Simulation summary

amorphous-phase InGaZnO4, O atom (neighbours In at 2.12 Å (which has 4 O), Ga at 2.12 Å (6 O), In at 2.13 Å (6 O), In at 2.42 Å (6 O); 2.21 Å from the defect) at an O vacancy (charge +2; the missing O was bonded to 3 In and 1 Ga; nearest metals In at 2.1 Å, Ga at 2.3 Å, In at 2.5 Å, In at 3.0 Å and Ga at 3.3 Å); r2SCAN meta-GGA (remark: such values missed their lab check; a learned potential made the glass; includes a lasting rearrangement of the glass); ¹⁷O quadrupolar coupling constant C_Q -2.98 MHz; quadrupole asymmetry parameter η 0.30